## SnSSe (S/Sn/Se, bottom to top) atop monolayer ZrS2, AbC CaB stacking, site order bottom to top, uppercase = anion, coherently strained layers
HSE06-D3(BJ) on r2SCAN+rVV10 geometries results
remark: not checked against measurements
electrostatic potential step (vacuum above minus below): 391.7 mV

## PtSSe (Se-Pt-S from the bottom) on SnS2 bilayer in AbC CbA stacking, site order bottom to top, uppercase = anion, coherently strained layers
HSE06-D3(BJ) on r2SCAN+rVV10 geometries results
remark: not checked against measurements
electrostatic potential step (vacuum above minus below): -807.4 mV